First-principles data

With DFT-r2SCAN, we obtain for MoNbCN (No. 12) an energy of formation of -0.56 eV per atom.
Calculations on BaSeP2O8 (No. 12) with DFT-HSE06 yield a lattice constant a of 8.168 Å, a lattice constant b of 5.227 Å, a lattice constant c of 7.895 Å, a density of 4.016 g/cm³, a mean distance to the nearest neighbour of 1.668 Å and a β of the conventional cell of 94.67 °.
Calculations on GeSnSTe (P2/m) with DFT-PBEsol yield a volume of 24.8 Å³ per atom.
Calculations on NiSe2 (Pa-3) with DFT (LDA) yield a density of states within about 0.4 eV of the Fermi level of 0.574 states/eV per atom.
Calculations on Ta3Ti4 (No. 139) with DFT-HSE06 (remark: doubtful: it relaxed to a cell whose proportions differ from the given one's by over 8%) yield a calculated band gap of 0.00 eV.
Calculations on delta-AuSn (P63/mmc) (+2% biaxial strain in the (0001) plane) with LAK yield a density of states within about 0.2 eV of the Fermi level of 0.338 states/eV per atom, a mean Fermi velocity of 11.64 10⁵ m/s, an energy relative to the unstrained cell of 5.307 meV/atom and a mean in-plane stress, positive in tension of 1.699 GPa.
Calculations on BaMgCu2P2 (No. 164) (biaxially strained by +3% in the (10-10) plane) with DFT-PBEsol yield a calculated band gap of 0.00 eV.
Calculations on Y2AgGe6 (No. 38) with DFT-PBEsol yield a calculated band gap of 0.00 eV.
Calculations on MgCo2Pd9 (No. 139) with DFT-r2SCAN yield a volume of 14.5 Å³ per atom.
With WC, we obtain for Ga4N2AsSb (No. 156) a density of states within about 0.2 eV of the Fermi level of 0.217 states/eV per atom.
With MACE-MPA-0 (machine-learned potential), we obtain for Ag7Ga (No. 69) (remark: without LO-TO splitting) a top optical phonon of 146 cm⁻¹.
Calculations on Rb2SbSeCl5 (No. 107) with LAK (remark: doubtful: it includes the strain energy of another functional's geometry) yield an energy of formation of -1.41 eV per atom.